Simulation summary

Ge1 Ti1 [P6_3/mmc]
functional: r2SCAN
remark: without LO-TO splitting
highest-frequency Γ mode without LO–TO splitting: 326 cm⁻¹